{"compound": "amorphous HfO2 with 6.7 OH per nm²", "system": "reaction [C6H6N]* + MoO2Cl2 → Cl* + [C6H6N]MoO2Cl at a full inhibitor layer of aniline (bound by aniline + OH* → C6H6N* + H2O; 4.2 per nm²), less one molecule per cell,, 1.19 nm² cell", "method": "rev-vdW-DF2//r2SCAN+rVV10", "remark": "not checked against measurements; from a constrained structure, not a true saddle; one patch of a glass that a learned potential made; the constraint may raise the top", "transition-state energy (relative to the separated reactants) [eV]": 0.11, "activation barrier (from the adsorbed state) [eV]": 0.97}